crystal	case	theory	remark	result
amorphous InGaZnO4 surface with OH at an areal density of 6.9 nm⁻²	O atom (in C2H6GaO; bonded to H and Ga, and to Ga of the surface) of the adsorbed product of the step O-GaEt2* + H2O → O-GaEt(OH)* + C2H6 (earlier: GaEt3 binds at O-H and loses Et as C2H6), surface concentration Γ = 0.86 nm⁻²	PBEsol ΔSCF on r²SCAN+rVV10 geometries	not checked against measurements; one small patch, and a learned potential made the glass; the surface is metastable, as it has a lower form; the product may have lower forms	ΔBE(O 1s) vs. gas-phase H2O (reference O bonded to 2 H) -2.31 eV
SiMe3(NMe2) adsorbed on amorphous SiO2 with 4.1 Si-CH3 per nm²	adsorbed without dissociation, 0.69/nm²	HSE06-D3//r²SCAN+rVV10	not checked against measurements; one small patch, and a learned potential made the glass	adsorption energy (negative if bound) -0.72 eV
surface reaction RuO4_ads → RuO3_ads + O_ads on Ru(0001) with 7.9 × 10¹⁴ cm⁻² of preadsorbed H	1.02 nm² surface supercell	optB88-vdW//rev-vdW-DF2	the same calculation in rev-vdW-DF2 missed its lab check on clean surfaces' barriers; an adsorbed state may be short-lived; it may split as it lands; no saddle, as the path falls straight to the products; the top lies below the separated reactants or products	forward barrier on the proposed reaction coordinate, measured from the adsorbed reactant -0.12 eV
adsorbate-free amorphous HfO2	MoOCl4 adsorbed, 1.19 nm² surface unit cell	ωB97M-V//r²SCAN+rVV10	not checked against measurements; one patch of a glass that a learned potential made; the adsorbed molecule has a nearly broken bond	molecular adsorption energy (negative if bound) -2.96 eV